First-principles data

compound	symmetry	method	result
tetragonal NbVO5(001) surface	P4/n, no. 85	HSE06, as a correction to r²SCAN+rVV10	ionisation energy by HSE06 9.83 eV; electron affinity by HSE06 at the most stable face 6.52 eV
Ba3Sc2Te2O12	P42/mcm	DFT (r2SCAN)	formation energy -2.6 eV/atom